DFT results

r²SCAN+rVV10 gives KAsF6 [R-3] a total (electronic + ionic) dielectric constant of 4.2.